compound	case	functional	remark	result
β-Si3N4(0001) with 6.0 OH/nm² and 6.0 NH/nm²	reaction O-H* + Ru(EtCp)2 → O-Ru(EtCp)* + EtCpH (Ru(EtCp)2 = bis(ethylcyclopentadienyl)ruthenium) at a full inhibitor layer of bis(dimethylamino)dimethylsilane (bound by SiMe2(NMe2)2 + H* → SiC4H12N* + C2H7N; 2.0 per nm²), less one molecule per cell,, 1.50 nm² surface unit cell, gas-phase pressure of 10 Pa	transition-state theory on ωB97M-V//r²SCAN+rVV10	not checked against measurements; from a constrained structure, not a true saddle; the slab has a lower form; with estimated vibrations	log10 of the net rate per site in s⁻¹ at 150 °C, ignoring competing reactions -18.1; log10 of the net rate per site in s⁻¹ at 250 °C, ignoring competing reactions -13.5; log10 of the net rate per site in s⁻¹ at 350 °C, ignoring competing reactions -10.5
low-density a-InGaZnO4 (ρ = 5.24 g/cm³)	O atom (bonded to 2 In and 1 Ga; 3.54 Å from the defect) at interstitial H (charge +1; as a hydroxyl; nearest metals Zn at 2.5 Å, In at 2.7 Å, Ga at 3.2 Å, Ga at 3.4 Å and Zn at 3.5 Å)	LAK on r²SCAN geometries	such values missed their lab check; a learned potential made the glass	C_Q(¹⁷O) 3.69 MHz
SiFCl⁻(g) → SiCl(g) + F⁻(g)	-	ωB97M-V//ωB97X-D3(BJ)	not checked against measurements	ΔE of dissociation at 0 K 3.74 eV
clean Ru(0001)	reaction Ru(dmbd)(CO)3 → C9H9O3Ru* + H* (by C-H scission; Ru(dmbd)(CO)3 = tricarbonyl(2,3-dimethylbutadiene)ruthenium) at a full inhibitor layer of bis(dimethylamino)dimethylsilane (bound by SiMe2(NMe2)2 → SiC6H17N2* + ½ H2; 1.9 per nm²), 1.57 nm² of surface per supercell	r²SCAN+rVV10	an unconfirmed saddle; the inhibitors move aside, over an unknown barrier	transition-state Bader charge of the reacting C atom -0.14 e; transition-state Bader charge of the reacting H atom -0.08 e